Relaxed structures from a DFT study of an O vacancy near the interface of amorphous ZrO2 on amorphous Al2O3

They can include metastable forms and reference structures, such as a clean host or a free molecule. Learned potentials proposed many of the starting structures, and made any amorphous part.

A periodic cell (Al104O315Zr80, charge +1, net moment 1 μB), relaxed in HSE06:
499
Lattice="11 11 0 -11 11 0 0 0 23.5601" pbc="T T T"
Al 3.275 7.13 0.093
Al 3.279 18.124 0.085
O 0.697 4.505 0.151
Zr 0.019 6.55 0.168
O 0.699 15.495 0.157
Zr 0.013 17.54 0.168
O 7.134 7.267 0.446
Zr 1.096 9.454 0.406
Zr -6.388 13.236 0.428
Zr 1.095 20.456 0.387
O -1.405 3.083 0.52
O -3.892 7.247 0.511
Zr 4.609 13.227 0.45
O -1.394 14.062 0.519
O 3.729 5.404 0.556
O -8.722 11.145 0.583
O 2.289 11.136 0.609
O 3.728 16.4 0.56
Zr -2.885 12.785 0.814
Zr 8.104 12.805 0.812
Zr -6.538 9.978 1.035
O -0.903 8.266 1.071
Zr -2.951 8.889 1.056
Zr 8.049 8.892 1.054
Zr 4.461 9.971 1.061
O -0.911 19.264 1.062
O 1.668 7.548 1.258
O 1.642 18.552 1.268
O -6.637 7.749 1.434
O 4.364 7.752 1.44
O -2.445 10.93 1.42
O 8.549 10.954 1.429
O -3.594 4.975 1.595
O -3.594 15.996 1.586
O 0.836 1.936 1.678
O -4.704 9.781 1.729
O 6.302 9.782 1.727
O 0.85 12.933 1.694
Zr 5.319 5.745 1.907
Zr -5.681 5.767 1.917
O 4.346 12.05 2.016
O -6.644 12.053 1.992
O -6.021 14.646 2.01
O 4.977 14.658 2.033
O -0.784 5.845 2.117
O -0.791 16.831 2.109
Zr -0.012 3.803 2.168
Zr -0.01 14.801 2.172
O 0.753 9.78 2.402
O 0.735 20.806 2.379
O -4.031 12.622 2.616
O 6.951 12.642 2.603
O 3.322 9.848 2.731
O -7.704 9.853 2.671
Zr -8.96 11.568 2.77
Zr 2.067 11.575 2.783
O 1.595 4.303 3.085
Zr -0.366 8.019 3.087
O -2.522 8.92 3.12
O 8.496 8.95 3.111
O 1.57 15.311 3.136
Zr -0.349 19.045 3.07
Zr 2.966 7.899 3.239
Zr 2.974 18.917 3.243
Zr -2.733 5.326 3.386
O 3.925 6.112 3.385
O -4.35 6.669 3.412
O 6.659 6.7 3.359
Zr -3.608 10.753 3.374
Zr 7.413 10.789 3.357
Zr -2.724 16.334 3.389
O 3.917 17.122 3.388
O -1.546 14.564 3.546
O -1.525 3.576 3.568
Zr -5.846 13.364 3.604
Zr 5.153 13.397 3.628
O 1.262 7.041 3.872
O 1.261 18.061 3.909
O -7.731 12.556 4.117
O 3.251 12.628 4.109
O -4.069 14.933 4.202
O -2.006 11.64 4.265
O 8.981 11.677 4.299
O 6.972 14.963 4.275
O -1.632 6.925 4.413
O -1.603 17.951 4.378
O -4.898 9.61 4.498
O 6.109 9.625 4.466
O -10.057 11.705 4.471
O 0.978 11.693 4.497
Zr 2.642 4.971 4.607
Zr 2.657 15.983 4.632
O -6.61 14.892 4.704
O 4.416 14.927 4.745
Zr -3.552 7.944 4.914
Zr 7.479 7.947 4.866
O -0.075 8.923 4.973
Zr -2.682 13.467 5
O -0.062 19.954 4.96
O -7.518 8.442 5.101
Zr 8.343 13.508 5.054
O 3.458 8.338 5.162
O -4.586 12.505 5.189
O 6.424 12.543 5.2
Zr -0.607 10.788 5.548
O 1.776 3.393 5.643
Zr 10.383 10.798 5.571
O -2.449 9.518 5.746
O 8.566 9.511 5.734
O 1.844 14.395 5.695
O -3.474 16.986 5.695
O -3.528 6.027 5.845
Zr -8.704 12.405 5.965
Zr 2.321 12.392 5.985
Zr -5.147 15.726 5.969
Zr -0.136 7.141 6.121
Zr 4.78 9.451 6.099
Zr 5.803 15.777 6.083
Zr -0.077 18.147 6.074
O 1.585 5.926 6.155
Zr -6.241 9.472 6.179
O 4.146 11.403 6.205
O 1.623 16.936 6.189
O -0.969 1.928 6.308
O -0.806 5.163 6.322
O -1.005 12.908 6.257
O -0.775 16.152 6.259
O -6.9 11.436 6.359
O 4.163 5.88 6.459
O 4.177 16.95 6.503
O 6.474 8.33 6.628
O -4.53 8.365 6.685
O -3.284 14.481 6.66
O -3.243 3.453 6.75
O -9.771 10.887 6.795
O 1.289 10.857 6.816
Zr 0.747 4.13 7.228
O -6.12 14.284 7.202
Zr 0.744 15.142 7.223
O 4.856 14.252 7.254
Zr 5.74 12.422 7.365
O 1.123 8.095 7.462
Zr -5.256 12.444 7.462
Zr -2.477 16.225 7.509
O 1.117 19.11 7.465
Zr -2.507 5.235 7.577
Zr 2.909 6.919 7.602
Zr -3.208 9.732 7.605
Zr 7.775 9.716 7.574
O -1.072 10.461 7.611
O 7.762 11.804 7.608
O -1.553 7.268 7.712
O 9.883 10.447 7.674
O -3.212 11.829 7.659
Zr 2.876 17.904 7.746
O -1.517 18.21 7.66
O 1.641 2.354 7.912
O 5.773 10.373 7.886
O 1.491 13.325 7.93
O 3.803 8.741 7.992
O -7.232 8.752 7.985
O -5.192 10.402 7.958
O -4.549 16.306 7.952
O -4.576 5.186 8.087
Zr -1.398 12.595 8.243
Zr -1.467 1.623 8.277
O -0.999 14.726 8.396
O -0.953 3.741 8.452
O 1.597 5.49 8.538
Zr 0.741 9.861 8.481
Zr 0.734 20.893 8.478
O 1.574 16.425 8.564
O 3.816 11.978 8.711
O -6.963 12.061 8.999
Zr -5.892 15.27 9.009
O -4.816 13.482 9.227
Zr 5.116 15.092 9.154
O 6.082 13.234 9.268
O 4.146 6.156 9.441
O 8.073 8.922 9.396
Zr 4.287 10.173 9.449
O 0.036 0.839 9.526
O -2.635 9.246 9.485
O 0.038 11.707 9.536
O 4.1 16.994 9.491
O -2.397 5.595 9.598
Zr -6.689 10.077 9.568
O -2.389 16.546 9.559
O 3.228 3.695 9.79
O -8.814 10.465 9.81
Zr -8.785 12.798 9.809
Zr 2.255 12.811 9.761
Zr -1.532 7.444 9.938
O 2.2 10.328 9.894
O 3.206 14.611 9.889
Zr -1.509 18.386 9.86
O 0.018 19.741 10.043
O -2.102 2.225 10.119
O 0.072 8.706 10.079
O -1.994 13.151 10.119
O -5.242 8.549 10.182
O 2.276 18.415 10.245
Zr 2.062 5.311 10.473
O 2.258 7.365 10.512
O 6.037 10.689 10.544
Zr 2.099 16.359 10.525
O 0.826 3.702 10.648
O 0.815 14.705 10.61
Zr -1.357 15.03 10.599
Zr -1.411 4.074 10.653
O -5.184 10.992 10.753
O -0.335 6.064 11.109
Zr -6.53 7.281 11.068
Zr -5.48 12.936 11.069
O 5.701 14.849 11.128
O -5.401 15.132 11.056
O -0.295 17.036 11.051
Zr 4.408 7.091 11.216
O 4.069 9.001 11.203
Zr -3.726 9.63 11.194
Zr 7.718 9.796 11.263
Zr 5.916 12.682 11.254
O -7.378 9.119 11.443
O 3.932 12.332 11.368
Zr -0.869 0.9 11.49
Zr -0.791 11.854 11.468
O -7.376 12.659 11.487
O -2.556 7.859 11.604
Zr 1.579 8.984 11.573
O -2.377 18.895 11.614
Zr 1.523 19.966 11.574
O 1.401 12.451 11.703
O 1.228 1.45 11.786
O -2.737 11.318 11.906
O 7.994 11.704 12.007
O 6.283 6.643 12.104
O -2.697 15.448 12.116
O -2.755 4.484 12.169
O -4.843 6.533 12.155
Al -4.395 15.873 12.227
O 3.257 16.963 12.202
O -0.848 2.81 12.278
Al -4.484 4.795 12.31
O 3.268 5.839 12.257
O -0.028 10.104 12.295
O -0.758 13.709 12.268
Al 0.945 14.158 12.337
O -0.122 21.133 12.309
Al 0.863 3.19 12.395
Al 2.862 12.216 12.837
Al -0.196 17.264 12.831
Al -0.202 6.307 12.888
Al -8.319 12.233 12.942
O -4.559 13.089 12.873
O 1.13 18.474 12.984
Al -3.474 7.338 13.107
O 1.153 7.477 13.078
O -4.068 9.094 13.141
Al -3.335 18.408 13.097
O 0.719 4.817 13.222
O 7.214 9.188 13.177
O 6.325 13.159 13.188
O 0.759 15.785 13.154
O 2.179 10.416 13.276
O -8.939 10.482 13.402
Al -2.906 12.327 13.48
O 2.291 13.89 13.492
O 2.185 2.901 13.575
O -1.872 6.348 13.695
Al 8.016 12.469 13.657
O -1.844 17.295 13.659
Al 2.722 6.592 13.839
O -6.803 11.661 13.833
O -1.186 11.734 13.831
O 9.771 11.803 13.846
Al 2.77 17.61 13.817
O 4.204 11.654 13.932
O 3.619 8.167 14.016
Al 0.331 10.67 14.043
O -4.355 15.678 13.989
O -4.341 4.754 14.069
Al -2.568 15.558 14.118
Al 0.267 21.709 14.064
Al -2.574 4.627 14.152
O -7.489 8.23 14.165
Al -7.464 10.04 14.436
Al 3.577 9.986 14.391
Al -5.394 12.532 14.364
O -2.367 13.816 14.411
O -2.352 2.909 14.527
O 4.404 5.893 14.675
O -3.993 11.456 14.667
Al 5.54 12.466 14.73
O 4.394 16.954 14.653
Al -4.153 9.68 14.822
Al 6.912 9.707 14.843
O 7.066 11.473 14.826
Al 1.552 15.053 14.808
Al 1.522 4.081 14.865
O -4.229 7.381 14.915
O 6.828 7.36 14.854
O 0.867 12.178 15.018
Al -0.784 13.115 15.042
O 0.824 1.209 15.094
Al -0.788 2.154 15.109
Al -6.112 7.61 15.203
Al 4.956 7.557 15.152
O 1.963 16.802 15.236
O 1.957 5.823 15.284
O 5.201 9.491 15.343
Al -5.561 15.637 15.271
Al 5.432 15.736 15.31
O -5.831 9.523 15.432
O -0.175 9.645 15.385
O -0.176 14.835 15.421
O -0.222 20.668 15.405
O -0.171 3.862 15.505
O -5.758 13.847 15.508
O 5.175 14.009 15.558
O -2.767 9.2 15.813
O 8.223 9.182 15.899
O 2.931 10.618 15.925
O -2.572 16.206 15.949
O -2.58 5.265 15.993
O -7.979 10.786 15.965
Al -2.796 7.336 16.097
O 2.348 14.127 16.149
Al -2.792 18.324 16.095
O 2.377 3.182 16.19
Al -8.84 12.329 16.242
Al 2.195 12.26 16.186
O -1.017 7.106 16.398
O -1.02 18.081 16.372
Al -1.673 10.431 16.524
O -1.371 12.231 16.471
O 9.614 12.248 16.513
Al -0.789 5.205 16.629
Al 9.307 10.449 16.562
Al -0.765 16.172 16.583
Al 0.064 8.476 16.684
Al 0.034 19.471 16.686
O 4.407 7.478 16.831
O 5.164 11.854 16.781
O -6.684 7.401 16.867
Al 2.183 6.227 17.022
O -5.144 15.89 17.036
Al 2.229 17.228 16.981
Al 4.345 10.288 17.059
O 5.859 15.96 17.086
Al -6.664 10.315 17.17
O 1.631 7.917 17.344
Al -5.516 13.442 17.289
Al 5.456 13.492 17.256
O 1.601 18.904 17.338
O -5.755 11.774 17.392
Al -3.372 4.683 17.525
O -3.766 13.844 17.505
O 7.2 13.863 17.541
Al -3.358 15.638 17.485
O 0.695 16.478 17.525
O 0.667 5.502 17.577
O -3.64 7.192 17.693
Al -2.502 12.658 17.727
O -3.631 18.177 17.679
O -0.642 9.722 17.803
O -2.98 10.979 17.799
O 8.004 11.019 17.84
Al 8.488 12.697 17.758
O -0.661 20.719 17.825
O 2.495 12.487 17.902
Al 2.513 14.336 17.933
Al 2.522 3.376 17.98
Al -5.388 7.641 18.01
Al 5.655 7.721 18.007
O -8.566 12.535 17.95
O 3.176 16.138 18.031
O -1.468 4.362 18.111
O 3.176 5.205 18.068
O 5.612 9.488 18.141
O -1.437 15.344 18.081
O -5.45 9.374 18.195
O -8.032 10.059 18.398
O 3.05 10.061 18.393
Al 4.894 5.022 18.603
O 4.397 14.132 18.568
O -6.619 14.189 18.558
Al 4.874 15.987 18.629
Al 2.159 8.665 18.871
Al -4.088 10.228 18.902
Al 2.12 19.643 18.875
Al 6.987 10.203 18.967
O 1.148 14.514 19.112
O 1.144 3.549 19.157
Al 0.133 16.024 19.206
O -3.402 16.092 19.227
O -1.91 2.078 19.337
Al 0.116 5.047 19.256
O -3.41 5.132 19.27
O 5.326 6.63 19.339
O -1.909 13.045 19.311
O -5.726 6.593 19.363
Al -0.319 10.376 19.418
Al -8.337 11.494 19.45
Al 2.663 11.486 19.441
Al -0.319 21.373 19.436
Al -2.992 6.964 19.467
Al -3.001 17.908 19.457
O -1.262 6.838 19.68
O -3.327 8.847 19.715
O 7.671 8.793 19.736
O 0.845 11.628 19.734
O -1.269 17.796 19.661
Al -2.226 3.849 19.793
O 0.684 8.984 19.822
O -10.158 11.621 19.779
Al -2.206 14.817 19.762
O 0.651 19.961 19.834
O 1.117 6.23 20.186
O 3.034 7.916 20.178
O 1.12 17.209 20.161
O 3.013 18.915 20.183
O -4.322 11.413 20.276
O 6.666 11.428 20.272
Al 0.99 2.302 20.403
O 2.729 12.991 20.445
Al 0.974 13.302 20.391
O 5.295 15.432 20.439
O -5.689 15.456 20.42
O -8.258 13.001 20.459
Al 0.015 7.554 20.605
O -1.556 10.79 20.578
O 9.411 10.794 20.562
Al -7.04 14.227 20.566
Al 3.941 14.21 20.589
Al -0.002 18.516 20.597
Al -2.764 12.272 20.713
Al 8.225 12.296 20.722
O -0.753 15.19 20.727
O -0.78 4.236 20.754
O -7.281 10.626 20.762
O 3.717 10.624 20.775
Al 2.681 6.304 21.021
Al 2.674 17.3 21.022
O -3.19 14.036 21.052
O 7.79 14.047 21.066
Al -5.308 6.081 21.165
Al 5.69 6.074 21.172
O -3.763 6.963 21.175
O -3.742 17.912 21.182
O 2.967 4.522 21.359
Al 7.229 8.642 21.448
Al -3.777 8.696 21.414
Al -7.065 8.873 21.39
Al 3.943 8.87 21.401
Al -5.757 11.278 21.439
O 2.949 15.511 21.363
Al 5.241 11.273 21.457
O -5.958 13.233 21.59
O 5.028 13.22 21.608
O -5.365 9.362 21.701
O 5.65 9.353 21.685
Al -4.643 14.45 21.85
O -6.705 6.944 21.943
O 4.304 6.949 21.942
Al 6.332 14.46 21.855
O 0.425 2.406 22.107
O 0.437 13.392 22.108
O 0.052 8.054 22.315
Al -1.498 10.629 22.327
Al 9.491 10.637 22.313
O 0.032 19.021 22.304
O -2.565 12.009 22.492
O 8.429 12.018 22.493
Al -0.682 3.849 22.563
O -4.645 5.07 22.583
O -2.62 9.293 22.604
O 8.381 9.301 22.602
Al -0.678 14.83 22.555
O -4.658 16.054 22.593
O 1.933 6.34 22.672
O 1.928 17.336 22.675
O -1.607 16.468 22.946
O -1.611 5.495 22.965
Al 2.468 4.541 23.123
O -7.905 8.921 23.059
O 3.105 8.926 23.065
O 0.03 10.94 23.102
Al 2.466 15.534 23.131
O 0.022 21.931 23.077
O 5.053 11.338 23.236
O -5.953 11.35 23.217
Al 1.242 1.536 23.507
O 2.739 2.771 23.454
Al -3.286 5.695 23.522
Al 1.24 12.524 23.519
O -4.445 13.682 23.513
O 6.538 13.697 23.518
O 2.743 13.762 23.463
Al -3.282 16.691 23.505

A periodic cell (Al104O315Zr80), relaxed in HSE06:
499
Lattice="11 11 0 -11 11 0 0 0 23.5601" pbc="T T T"
Al 3.277 7.127 0.084
Al 3.273 18.13 0.089
O 0.697 4.503 0.157
Zr 0.015 6.547 0.173
O 0.696 15.501 0.155
Zr 0.013 17.547 0.172
Zr 1.093 9.457 0.396
Zr -6.388 13.232 0.431
Zr 4.612 13.231 0.435
Zr 1.094 20.46 0.394
O -1.404 3.078 0.525
O -3.891 7.252 0.499
O 7.122 7.254 0.483
O -1.403 14.073 0.523
O 3.726 5.402 0.553
O -8.72 11.145 0.588
O 2.282 11.143 0.588
O 3.724 16.406 0.557
Zr -2.89 12.784 0.811
Zr 8.108 12.793 0.811
Zr -6.536 9.976 1.046
Zr 4.464 9.972 1.046
O -0.914 8.267 1.065
Zr -2.962 8.899 1.058
Zr 8.042 8.896 1.052
O -0.911 19.271 1.063
O 1.654 7.549 1.262
O 1.649 18.554 1.265
O 4.364 7.749 1.43
O -6.637 7.754 1.432
O -2.442 10.934 1.416
O 8.555 10.943 1.421
O -3.593 4.984 1.604
O -3.595 15.985 1.603
O 0.844 1.943 1.683
O -4.703 9.792 1.74
O 6.3 9.788 1.728
O 0.846 12.942 1.683
Zr -5.679 5.763 1.907
Zr 5.319 5.754 1.906
O -6.661 12.053 1.995
O 4.341 12.05 1.998
O -6.022 14.646 2.01
O 4.979 14.652 2.014
O -0.783 5.845 2.115
O -0.785 16.844 2.111
Zr -0.013 3.809 2.177
Zr -0.012 14.808 2.171
O 0.742 9.796 2.387
O 0.74 20.805 2.386
O -4.05 12.614 2.588
O 6.949 12.625 2.593
O 3.306 9.848 2.693
O -7.698 9.853 2.689
Zr -8.946 11.576 2.771
Zr 2.064 11.577 2.767
O 1.578 4.307 3.122
Zr -0.367 8.037 3.075
O -2.521 8.934 3.114
O 8.486 8.941 3.108
O 1.576 15.317 3.116
Zr -0.357 19.043 3.072
Zr 2.963 7.904 3.234
Zr 2.973 18.915 3.246
Zr -2.737 5.333 3.407
O 3.913 6.111 3.377
O -4.36 6.688 3.389
O 6.64 6.692 3.374
Zr -3.599 10.771 3.401
Zr 7.408 10.778 3.382
Zr -2.733 16.335 3.408
O 3.918 17.121 3.38
O -1.536 3.585 3.57
Zr -5.836 13.367 3.602
Zr 5.16 13.382 3.61
O -1.536 14.585 3.562
O 1.248 7.063 3.897
O 1.258 18.069 3.901
O -7.721 12.565 4.12
O 3.267 12.597 4.105
O -1.976 11.684 4.225
O -4.066 14.922 4.215
O 6.941 14.937 4.237
O 9.008 11.686 4.25
O -1.621 6.942 4.393
O -1.609 17.951 4.384
O -4.918 9.597 4.476
O 6.092 9.609 4.462
O -10.041 11.714 4.472
O 0.97 11.709 4.471
Zr 2.661 4.971 4.628
Zr 2.656 15.981 4.623
O -6.596 14.895 4.706
O 4.404 14.913 4.713
Zr -3.541 7.951 4.883
Zr 7.468 7.951 4.867
O -0.093 8.943 4.966
Zr -2.666 13.479 5.011
Zr 8.33 13.491 5.029
O -0.085 19.95 4.964
O -7.526 8.411 5.122
O 3.466 8.379 5.116
O -4.55 12.47 5.154
O 6.436 12.502 5.173
Zr -0.61 10.808 5.536
Zr 10.383 10.809 5.552
O 1.817 3.389 5.678
O -3.488 5.995 5.735
O -2.487 9.591 5.693
O 8.523 9.57 5.704
O 1.824 14.397 5.672
O -3.466 16.976 5.689
Zr -8.691 12.393 5.968
Zr 2.313 12.394 5.965
Zr -5.156 15.747 5.981
Zr 5.823 15.761 6.012
Zr -0.096 7.148 6.089
Zr 4.774 9.451 6.122
Zr -0.091 18.154 6.086
O 1.61 5.926 6.166
Zr -6.224 9.461 6.157
O 1.616 16.937 6.17
O -0.99 1.919 6.285
O -0.775 5.173 6.315
O -6.879 11.424 6.332
O 4.121 11.411 6.268
O -0.992 12.914 6.265
O -0.769 16.168 6.288
O 4.167 5.892 6.46
O 4.168 16.92 6.47
O 6.485 8.315 6.628
O -3.237 3.477 6.707
O -4.507 8.337 6.658
O -3.254 14.474 6.679
O -9.749 10.871 6.787
O 1.272 10.862 6.785
Zr 0.764 4.133 7.245
O -6.092 14.274 7.199
O 4.885 14.273 7.207
Zr 0.761 15.136 7.232
Zr 5.724 12.416 7.431
Zr -2.488 5.25 7.533
O 1.123 8.092 7.451
Zr -5.252 12.425 7.456
Zr -2.471 16.235 7.517
O 1.114 19.106 7.457
Zr -3.193 9.715 7.585
Zr 7.778 9.706 7.577
O -1.081 10.458 7.593
O 9.897 10.46 7.618
O -3.219 11.816 7.648
O 7.759 11.809 7.644
Zr 2.897 6.904 7.665
O -1.574 7.291 7.666
Zr 2.885 17.911 7.69
O -1.565 18.263 7.663
O 1.601 2.321 7.934
O 3.79 8.725 7.949
O -5.18 10.372 7.934
O 5.798 10.356 7.884
O 1.569 13.32 7.918
O -4.559 5.273 7.992
O -7.223 8.745 7.966
O -4.536 16.302 7.951
Zr -1.428 12.605 8.248
Zr -1.465 1.62 8.258
O -0.956 3.732 8.436
O -0.969 14.723 8.408
O 1.609 5.45 8.548
Zr 0.743 9.873 8.463
O 1.571 16.459 8.547
Zr 0.727 20.888 8.471
O 3.984 12.02 8.844
O -6.964 12.032 8.951
Zr -5.85 15.246 9.023
Zr 5.122 15.209 9.058
O -4.801 13.439 9.22
O 6.171 13.402 9.22
O -0.024 0.746 9.536
O 4.171 6.097 9.455
O -2.627 9.25 9.478
O 8.295 9.181 9.466
Zr 4.319 10.044 9.513
Zr -6.678 10.057 9.547
O 0.006 11.716 9.518
O 4.109 17.058 9.455
O -2.383 5.586 9.559
O -2.376 16.559 9.554
O 3.273 3.657 9.767
O 2.205 10.405 9.812
O -8.803 10.453 9.796
Zr -8.73 12.798 9.8
Zr 2.309 12.787 9.761
O 3.227 14.651 9.789
Zr -1.522 7.442 9.919
Zr -1.524 18.417 9.907
O 0.046 19.72 10.047
O -2.062 2.205 10.124
O 0.076 8.703 10.051
O -2.02 13.176 10.118
O -5.229 8.525 10.178
O 2.315 7.394 10.311
O 2.295 18.415 10.293
Zr 2.201 5.332 10.49
Zr 2.149 16.349 10.492
Zr -1.379 4.079 10.624
O 5.893 10.919 10.583
O 0.833 14.754 10.641
Zr -1.365 15.049 10.614
O 0.877 3.749 10.654
O -5.16 10.968 10.71
O -0.37 6.074 11.107
Zr -6.522 7.293 11.09
Zr 4.518 7.291 11.102
Zr 5.715 12.843 11.12
Zr -5.409 12.908 11.087
O 5.633 15.007 11.074
O -5.367 15.062 11.059
O -0.345 17.075 11.092
Zr -3.705 9.623 11.188
Zr 7.323 9.605 11.199
O -7.345 9.135 11.444
O 3.736 9.107 11.409
O 3.79 12.561 11.434
Zr -0.825 0.885 11.478
Zr -0.777 11.856 11.458
O -7.312 12.635 11.479
O -2.543 7.86 11.593
Zr 1.591 8.95 11.556
O -2.53 18.836 11.588
Zr 1.552 19.958 11.572
O 1.348 12.46 11.713
O 1.284 1.456 11.757
O -2.735 11.322 11.912
O 8.181 11.418 11.933
O -2.743 4.48 12.14
O -2.717 15.467 12.133
O -0.809 2.768 12.25
O 3.288 5.928 12.211
O -4.825 6.564 12.191
O 6.203 6.585 12.176
O 3.263 16.932 12.204
Al -4.467 4.83 12.281
O -0.005 10.121 12.286
O -0.784 13.725 12.256
Al -4.433 15.845 12.259
O -0.054 21.131 12.29
Al 0.896 3.198 12.374
Al 0.917 14.18 12.354
Al -0.205 6.293 12.873
Al -8.276 12.231 12.931
Al 2.783 12.226 12.887
O -4.528 13.088 12.901
Al -0.205 17.279 12.864
O 1.16 7.468 13.011
O 6.466 13.14 12.974
O 1.143 18.47 13.009
Al -3.441 7.351 13.111
Al -3.413 18.358 13.126
O 0.7 4.802 13.229
O -4.03 9.103 13.152
O 7.038 9.114 13.181
O 0.713 15.788 13.207
O -8.896 10.479 13.406
O 2.144 10.48 13.385
Al -2.88 12.329 13.49
Al 8.106 12.37 13.531
O 2.238 13.89 13.539
O 2.208 2.901 13.563
O -1.877 6.332 13.691
O -1.866 17.316 13.687
Al 2.771 6.597 13.814
O -6.768 11.656 13.839
O -1.166 11.745 13.84
O 4.261 11.653 13.842
O 9.825 11.777 13.84
Al 2.767 17.594 13.812
O -4.364 4.66 14.047
O -4.357 15.648 14.02
Al -2.58 4.582 14.133
O -7.444 8.199 14.141
O 3.576 8.199 14.131
Al -10.688 10.688 14.06
Al 0.34 10.68 14.056
Al -2.571 15.558 14.127
Al -7.425 10.024 14.434
Al 3.595 10.024 14.434
Al -5.37 12.533 14.388
Al 5.626 12.547 14.435
O -2.351 13.82 14.426
O -2.341 2.851 14.454
O 4.406 5.887 14.663
O -3.966 11.46 14.689
O 7.038 11.481 14.731
O 4.394 16.89 14.668
Al -4.14 9.688 14.827
Al 6.872 9.709 14.843
Al 1.526 15.072 14.837
Al 1.525 4.083 14.857
O -4.215 7.344 14.903
O 6.795 7.324 14.902
O 0.843 1.195 15.097
Al -0.779 2.133 15.098
O 0.851 12.193 15.084
Al -0.783 13.116 15.075
Al -6.085 7.559 15.19
Al 4.927 7.553 15.188
O 1.955 16.819 15.248
O 1.969 5.826 15.258
Al -5.57 15.637 15.288
Al 5.419 15.647 15.307
O -5.814 9.505 15.426
O 5.198 9.502 15.427
O -0.176 9.641 15.391
O -0.203 20.648 15.395
O -0.17 3.838 15.502
O -5.76 13.842 15.527
O -0.179 14.831 15.474
O 5.221 13.857 15.56
O -2.769 9.185 15.825
O 8.221 9.184 15.854
O -2.574 5.224 15.975
O -7.959 10.774 15.96
O 3.05 10.775 15.956
O -2.574 16.203 15.966
Al -2.795 7.316 16.088
Al -2.801 18.317 16.096
O 2.384 3.177 16.181
Al -8.82 12.322 16.235
Al 2.183 12.322 16.226
O 2.374 14.177 16.172
O -1.021 7.089 16.391
O -1.029 18.083 16.389
Al -1.678 10.423 16.536
O -1.389 12.222 16.485
O 9.606 12.226 16.494
Al -0.772 5.19 16.619
Al 9.315 10.427 16.552
Al -0.775 16.178 16.607
Al 0.056 8.463 16.685
Al 0.044 19.462 16.684
O -6.662 7.386 16.855
O 4.342 7.383 16.851
Al 2.235 6.237 17.001
Al 2.225 17.234 16.991
O -5.154 15.882 17.055
O 5.846 15.899 17.067
Al -6.658 10.309 17.172
Al 4.344 10.312 17.176
O 1.621 7.913 17.345
Al -5.514 13.434 17.302
Al 5.485 13.438 17.324
O 1.611 18.91 17.34
O -5.741 11.765 17.388
O 5.263 11.767 17.388
Al -3.368 4.667 17.511
O -3.767 13.847 17.524
O 7.231 13.859 17.536
Al -3.366 15.65 17.503
O 0.691 16.49 17.542
O 0.697 5.497 17.551
O -3.642 7.162 17.679
Al -2.512 12.652 17.743
O -3.647 18.155 17.681
O -0.646 9.711 17.81
O -2.983 10.97 17.813
O 8.016 10.979 17.826
Al 8.485 12.661 17.752
O -0.649 20.709 17.816
O -8.552 12.53 17.944
O 2.453 12.532 17.937
Al 2.515 3.373 17.973
Al -5.381 7.64 18.005
Al 5.617 7.64 18.008
Al 2.51 14.375 17.965
O -1.441 4.371 18.115
O 3.173 5.175 18.072
O -1.441 15.36 18.107
O 3.169 16.175 18.061
O -5.45 9.369 18.195
O 5.55 9.369 18.199
O -8.027 10.06 18.399
O 2.974 10.064 18.399
Al 4.884 4.983 18.625
O -6.615 14.165 18.577
O 4.379 14.171 18.586
Al 4.876 15.991 18.629
Al 2.124 8.652 18.883
Al -4.093 10.22 18.912
Al 6.909 10.218 18.92
Al 2.121 19.647 18.879
O 1.141 3.538 19.148
O 1.14 14.539 19.142
Al 0.121 5.041 19.231
Al 0.117 16.04 19.225
O -3.409 16.101 19.245
O -1.904 2.058 19.326
O -3.409 5.112 19.254
O -1.907 13.048 19.32
O -5.706 6.591 19.359
O 5.296 6.585 19.357
Al -0.325 10.374 19.425
Al 2.656 11.499 19.448
Al -0.324 21.372 19.43
Al -3.002 6.942 19.462
Al -8.341 11.494 19.45
Al -3.004 17.933 19.459
O -1.273 6.827 19.675
O -3.339 8.827 19.71
O 7.665 8.823 19.71
O -1.273 17.814 19.668
Al -2.217 3.832 19.781
O 0.659 8.974 19.838
O -10.164 11.623 19.763
O 0.834 11.628 19.755
Al -2.216 14.823 19.774
O 0.656 19.968 19.837
O 1.111 6.225 20.178
O 3.024 7.914 20.179
O 1.111 17.221 20.174
O 3.02 18.913 20.18
O -4.328 11.409 20.278
O 6.672 11.412 20.281
Al 0.975 2.301 20.402
Al 0.971 13.305 20.399
O -5.689 15.431 20.448
O -8.272 12.994 20.468
O 2.724 12.995 20.468
O 5.307 15.437 20.451
Al -0.002 7.538 20.61
O -1.573 10.784 20.574
O 9.425 10.789 20.573
Al -7.051 14.212 20.582
Al 3.945 14.214 20.583
Al -0.006 18.531 20.606
O -0.774 4.22 20.75
Al -2.771 12.271 20.715
Al 8.228 12.278 20.717
O -0.773 15.21 20.744
O -7.282 10.623 20.765
O 3.717 10.625 20.764
Al 2.675 6.301 21.018
Al 2.672 17.302 21.021
O -3.203 14.03 21.051
O 7.793 14.035 21.053
Al -5.309 6.077 21.178
Al 5.692 6.072 21.176
O -3.759 6.947 21.177
O -3.757 17.941 21.172
O 2.957 4.518 21.357
Al -3.777 8.681 21.414
Al 7.224 8.675 21.415
Al -7.064 8.871 21.393
Al 3.938 8.873 21.393
Al -5.759 11.273 21.446
Al 5.24 11.275 21.447
O 2.954 15.518 21.359
O -5.967 13.219 21.601
O 5.031 13.222 21.602
O -5.363 9.356 21.696
O 5.639 9.355 21.693
Al -4.654 14.453 21.849
Al 6.341 14.458 21.85
O -6.704 6.946 21.943
O 4.298 6.944 21.941
O 0.425 2.402 22.111
O 0.425 13.4 22.111
O 0.041 8.043 22.316
Al -1.506 10.626 22.324
Al 9.492 10.631 22.322
O 0.034 19.036 22.31
O -2.569 12.009 22.49
O 8.432 12.015 22.492
Al -0.684 3.844 22.564
O -4.645 5.065 22.596
O -2.627 9.292 22.601
O 8.373 9.296 22.598
Al -0.685 14.84 22.562
O -4.643 16.06 22.594
O 1.928 6.338 22.671
O 1.926 17.34 22.673
O -1.612 5.487 22.963
O -1.61 16.481 22.958
Al 2.464 4.539 23.124
O -7.906 8.924 23.058
O 3.097 8.923 23.058
O 0.024 10.936 23.089
Al 2.465 15.54 23.127
O 0.023 21.936 23.087
O -5.947 11.341 23.225
O 5.051 11.342 23.225
Al 1.241 1.536 23.512
O 2.74 2.77 23.453
Al -3.283 5.695 23.53
Al 1.24 12.533 23.511
O -4.451 13.687 23.51
O 6.546 13.69 23.511
O 2.742 13.77 23.456
Al -3.281 16.689 23.528
